{"compound": "tetragonal (P42/nmc) ZrO2", "system": "clamped to the polar phase's (111) plane at +1% biaxial strain, in its own lowest orientation", "method": "r2SCAN+rVV10", "density [g/cm³]": 6.029, "effective polar phonon frequency [cm-1]": 198}
{"compound": "Ti-substituted ZrO2 (monoclinic, P21/c) with a Ti cation fraction of 6.25%", "system": "epitaxially strained to the (001) plane of the polar phase at -3% biaxial strain, in its own lowest-energy orientation, single Zr30Ti2O64 SQS", "method": "r2SCAN+rVV10", "density [g/cm³]": 6.003, "effective polar phonon frequency [cm-1]": 367}
{"compound": "amorphous Ti35Si22N43", "system": "spin-restricted", "method": "r²SCAN", "remark": "not checked against measurements; a learned potential made the glass", "density [g/cm³]": 4.00, "density of states at the Fermi level [states/(eV atom)]": 0.35}
{"compound": "GaN (wurtzite), Lu content 33.3% of cation sites", "system": "σ = 0, single SQS configuration, Ga32Lu16N48", "method": "r2SCAN+rVV10", "density [g/cm³]": 7.680, "effective polar phonon frequency (perpendicular to c) [cm-1]": 511, "effective polar phonon frequency (along c) [cm-1]": 441}